[TASK] N on C's site near the interface of SiO2 on the polar faces of 4H-SiC, 1.5 Å into the 4H-SiC from interface 1, the Si face, (0001), of 4H-SiC against SiO2, at a site bonded to 4 Si (remark: one site in one model; the same calculation in HSE06 missed its lab check): U_eff (q = 0) = 0.53 eV